Computed values

compound, symmetry, case, functional, remark, result
Sr₃Sc₂O₆, Cmce, -, HSE, -, net magnetic moment μ 0.00 μ_B/atom
CuV8O20, P-1, -, r²SCAN, -, density 3.65 g/cm^3; energy above the lowest-energy combination of other phases 20 meV/atom; cohesive energy (E_coh) 5.77 eV per atom; electronic density of states at the Fermi level N(EF) 0.29 per eV per atom
Co2Pd14S7, Fmm2, -, r²SCAN, -, incompressibility 135 GPa
Li₄SnTe₄, Pnma, -, HSEsol, -, net magnetic moment μ 0.00 μ_B/atom
PdOsS₃, Pca2₁, -, r²SCAN+rVV10, -, density 8.43 g/cm^3; energy above the lowest-energy combination of other phases 83 meV/atom; cohesive energy (E_coh) 4.88 eV per atom; electronic density of states at the Fermi level N(EF) 0.20 per eV per atom
Cr₃Mn₂, I4/mmm, -, r²SCAN+rVV10, -, calculated bandgap 0.00 eV
Cu5MnSe5, I-4m2, -, r²SCAN+rVV10, -, max. atomic moment 4.13 μB; μ0M 0.23 T; absolute spin polarisation at the Fermi level 5 %; energy of the lowest non-ferromagnetic order relative to the ferromagnetic state 4.4 meV per magnetic atom
ReNi, Pmma, -, "a learned potential, on a structure that the potential relaxed and DFT didn't", -, "volume after relaxation with a machine-learning interatomic potential instead of DFT 12.54 A^3/atom; formation energy from a machine-learning potential on its own relaxed structure without DFT relaxation 0.011 eV per atom; MLP-predicted formation energy with respect to competing phases for a structure relaxed by the MLP only, without DFT 66 meV/atom"
CuCr₃TeS₄, Pna2₁, -, r²SCAN, the magnetic order is undecided, max. atomic moment 2.88 μB; μ0M 0.42 T; energy of the lowest non-ferromagnetic order relative to the ferromagnetic state -3 meV per magnetic atom
(101̄4)-oriented LaMoN₃ surface, R3c, -, GGA-PBEsol, may be polar, surface energy γ 2.09 J/m2
CrRhPt2, P4/mmm, (212) surface, r²SCAN, -, surface energy γ 2.20 J/m2
Fe₃Si₄O₁₂, P1̄, -, r²SCAN+U, -, formation enthalpy -2.55 eV per atom
Hf₆CrMn₃Ga₂N₂, Ima2, -, r²SCAN, -, formation enthalpy -0.79 eV per atom
Sr₂TiSiO₆, P2₁/m, -, r²SCAN, -, formation enthalpy -3.28 eV per atom
chalcopyrite-type LiPN₂, -, -, the RPA on formation and cohesion (on r²SCAN's orbitals), -, RPA-calculated E_form -0.85 eV per atom; RPA atomization energy per atom 4.43 eV per atom
ScInN2, Pm, -, r²SCAN, -, net magnetic moment μ 0.00 μ_B/atom
La3Y2Si5, C2/m, -, r²SCAN, -, density 5.01 g/cm^3; energy above the lowest-energy combination of other phases 8 meV/atom; cohesive energy (E_coh) 5.17 eV per atom; electronic density of states at the Fermi level N(EF) 0.56 per eV per atom
Li₂Ba₄MgIrO₆F₆, I4/mmm, -, r²SCAN+rVV10, -, max. atomic moment 1.10 μB; μ0M 0.00 T; energy of the lowest non-ferromagnetic order relative to the ferromagnetic state -49 meV per magnetic atom
Hf₂Nb₂C₃, C2/m, -, r²SCAN, -, formation enthalpy -0.86 eV per atom
MgMnScO₄, C2/c, -, r²SCAN+U, -, density 3.92 g/cm^3; energy above the lowest-energy combination of other phases 36 meV/atom
GeV₃OS₄, C2/m, -, r²SCAN+rVV10, -, atomic volume 15.9 A^3/atom
defect chalcopyrite CdAl2S4, I-4, -, r²SCANh, -, formation enthalpy -1.20 eV per atom
Co2Ni, Immm, -, r²SCAN, -, formation enthalpy 0.02 eV per atom
Na₃AgPd₂Te₄, Cm, -, r²SCAN, -, formation enthalpy -0.64 eV per atom
K₃DyF₆, P6₃/mmc, -, HSE, 4f levels left out, calculated min. direct gap 6.19 eV; calculated electronic band gap Eg with SOC included 6.19 eV
La₂NiMnO₆, P2₁/c, -, r²SCAN+U, -, formation enthalpy -2.84 eV per atom
(001)-oriented needle-like SrHfSe₃ surface, -, -, r²SCAN+rVV10, -, surface energy γ 0.70 J/m2
Ba(O₂)₃, C2/c, -, HSE, -, calculated min. direct gap 1.29 eV
NiGe4, P-3m1, -, r²SCAN, -, formation enthalpy -0.06 eV per atom
CaMn₃Au₂, P6/mmm, -, r²SCAN, -, shear modulus 39 GPa; tensile modulus 100 GPa
pyroxene-type BiGaO₃, -, -, r²SCAN, -, calculated bandgap 2.38 eV
Mn₂IrAl, P4/mmm, -, r²SCAN, -, density 9.90 g/cm^3; energy above the lowest-energy combination of other phases 29 meV/atom; cohesive energy (E_coh) 4.82 eV per atom; electronic density of states at the Fermi level N(EF) 0.37 per eV per atom